Calculated properties

According to HISS, Fe2Si [P-3m1] (+0.5% biaxial strain in the (0001) plane) has a density of states within about 0.2 eV of the Fermi level of 0.196 states/eV per atom, a spin polarisation near the Fermi level of -12.54 % and a largest spin moment on one atom of 3.151 μB.
At the DFT (LDA) level, Zn2In3 [P-3m1] shows a density of states within about 0.2 eV of the Fermi level of 0.382 states/eV per atom.
At the DFT-PBEsol level, hexagonal LaCuO2 [P63/mmc] shows a mean electron effective mass of 0.83 electron masses.
At the DFT-PBEsol level, monoclinic K2Ag2ThS4 [C2/m] shows a static dielectric constant of 12.